Relaxed structures from a DFT study of CHCF2 adsorbed on Ir(100)

They can include metastable forms and reference structures, such as a clean host or a free molecule. Learned potentials proposed many of the starting structures, and made any amorphous part.

A slab (C2F2HIr80), relaxed in rev-vdW-DF2 with the first 48 atoms held:
85
Lattice="10.9144 0 0 0 10.9144 0 0 0 25" pbc="T T F"
Ir 0 0 6
Ir 2.729 0 6
Ir 5.457 0 6
Ir 8.186 0 6
Ir 0 2.729 6
Ir 2.729 2.729 6
Ir 5.457 2.729 6
Ir 8.186 2.729 6
Ir 0 5.457 6
Ir 2.729 5.457 6
Ir 5.457 5.457 6
Ir 8.186 5.457 6
Ir 0 8.186 6
Ir 2.729 8.186 6
Ir 5.457 8.186 6
Ir 8.186 8.186 6
Ir 1.364 1.364 7.929
Ir 4.093 1.364 7.929
Ir 6.822 1.364 7.929
Ir 9.55 1.364 7.929
Ir 1.364 4.093 7.929
Ir 4.093 4.093 7.929
Ir 6.822 4.093 7.929
Ir 9.55 4.093 7.929
Ir 1.364 6.822 7.929
Ir 4.093 6.822 7.929
Ir 6.822 6.822 7.929
Ir 9.55 6.822 7.929
Ir 1.364 9.55 7.929
Ir 4.093 9.55 7.929
Ir 6.822 9.55 7.929
Ir 9.55 9.55 7.929
Ir 0 0 9.859
Ir 2.729 0 9.859
Ir 5.457 0 9.859
Ir 8.186 0 9.859
Ir 0 2.729 9.859
Ir 2.729 2.729 9.859
Ir 5.457 2.729 9.859
Ir 8.186 2.729 9.859
Ir 0 5.457 9.859
Ir 2.729 5.457 9.859
Ir 5.457 5.457 9.859
Ir 8.186 5.457 9.859
Ir 0 8.186 9.859
Ir 2.729 8.186 9.859
Ir 5.457 8.186 9.859
Ir 8.186 8.186 9.859
Ir 9.564 1.348 11.805
Ir 1.37 1.368 11.823
Ir 4.095 1.367 11.822
Ir 6.82 1.367 11.823
Ir 1.361 4.088 11.823
Ir 4.099 4.091 11.825
Ir 6.815 4.104 11.819
Ir 9.544 4.093 11.829
Ir 1.354 6.821 11.815
Ir 4.091 6.822 11.806
Ir 6.827 6.823 11.825
Ir 9.547 6.816 11.827
Ir 9.55 9.541 11.816
Ir 1.363 9.551 11.815
Ir 4.087 9.558 11.81
Ir 6.821 9.553 11.817
Ir 2.732 0.001 13.639
Ir 5.457 0.001 13.64
Ir 0 2.72 13.636
Ir 2.743 2.728 13.645
Ir 2.707 5.463 13.632
Ir 5.384 5.508 13.642
Ir 10.91 5.456 13.646
Ir 2.727 8.187 13.635
Ir 5.447 8.208 13.627
Ir 8.184 8.183 13.646
Ir 10.912 8.185 13.639
Ir 0.001 10.91 13.637
Ir 8.192 10.899 13.632
Ir 8.199 2.703 13.672
Ir 5.497 2.765 13.736
Ir 8.15 5.437 13.724
C 6.909 3.216 15.212
C 7.356 4.616 15.5
F 6.29 5.412 16.032
H 6.871 2.557 16.095
F 8.291 4.635 16.505

A slab (C2F2HIr80), relaxed in rev-vdW-DF2 with the first 48 atoms held:
85
Lattice="10.9144 0 0 0 10.9144 0 0 0 25" pbc="T T F"
Ir 0 0 6
Ir 2.729 0 6
Ir 5.457 0 6
Ir 8.186 0 6
Ir 0 2.729 6
Ir 2.729 2.729 6
Ir 5.457 2.729 6
Ir 8.186 2.729 6
Ir 0 5.457 6
Ir 2.729 5.457 6
Ir 5.457 5.457 6
Ir 8.186 5.457 6
Ir 0 8.186 6
Ir 2.729 8.186 6
Ir 5.457 8.186 6
Ir 8.186 8.186 6
Ir 1.364 1.364 7.929
Ir 4.093 1.364 7.929
Ir 6.822 1.364 7.929
Ir 9.55 1.364 7.929
Ir 1.364 4.093 7.929
Ir 4.093 4.093 7.929
Ir 6.822 4.093 7.929
Ir 9.55 4.093 7.929
Ir 1.364 6.822 7.929
Ir 4.093 6.822 7.929
Ir 6.822 6.822 7.929
Ir 9.55 6.822 7.929
Ir 1.364 9.55 7.929
Ir 4.093 9.55 7.929
Ir 6.822 9.55 7.929
Ir 9.55 9.55 7.929
Ir 0 0 9.859
Ir 2.729 0 9.859
Ir 5.457 0 9.859
Ir 8.186 0 9.859
Ir 0 2.729 9.859
Ir 2.729 2.729 9.859
Ir 5.457 2.729 9.859
Ir 8.186 2.729 9.859
Ir 0 5.457 9.859
Ir 2.729 5.457 9.859
Ir 5.457 5.457 9.859
Ir 8.186 5.457 9.859
Ir 0 8.186 9.859
Ir 2.729 8.186 9.859
Ir 5.457 8.186 9.859
Ir 8.186 8.186 9.859
Ir 1.369 1.366 11.807
Ir 4.092 1.366 11.814
Ir 6.814 1.362 11.804
Ir 9.55 1.364 11.81
Ir 1.36 4.097 11.825
Ir 4.094 4.099 11.824
Ir 6.829 4.1 11.823
Ir 9.554 4.093 11.846
Ir 1.359 6.811 11.824
Ir 4.095 6.816 11.819
Ir 6.824 6.819 11.82
Ir 9.547 6.818 11.843
Ir 1.366 9.543 11.809
Ir 6.819 9.546 11.808
Ir 9.551 9.546 11.811
Ir 4.094 9.55 11.811
Ir 0.001 0.005 13.629
Ir 2.728 -0.001 13.634
Ir 5.458 -0.001 13.633
Ir 0.018 2.695 13.635
Ir 2.734 2.724 13.638
Ir 5.455 2.726 13.635
Ir 8.165 2.689 13.621
Ir 2.735 5.458 13.644
Ir 5.467 5.458 13.642
Ir 0.019 8.223 13.629
Ir 2.739 8.191 13.635
Ir 5.453 8.19 13.637
Ir 8.167 8.203 13.634
Ir 8.186 10.908 13.631
Ir 8.156 5.451 13.742
Ir 0.059 5.472 13.812
C 9.414 5.059 15.282
H 9.379 4.072 15.765
C 10.432 5.927 15.801
F 10.174 7.231 16.132
F 0.329 5.442 16.769
